First-principles data

* RbFeO2 (space group Pna21), transition: Néel: r2SCAN disordered spins, mean field mean-field Néel temperature T_N from disordered spin configurations 1757 K
* ThFe2Si2 (space group I4/mmm), transition: Néel: r2SCAN disordered spins, mean field mean-field Néel temperature T_N from disordered spin configurations 933 K
* CsFeO2 (space group I-42d), transition: Néel: r2SCAN disordered spins, mean field mean-field Néel temperature T_N from disordered spin configurations 1785 K
* CuFe3S5 (space group P2_1), transition: Néel: r2SCAN disordered spins, mean field mean-field Néel temperature T_N from disordered spin configurations 1403 K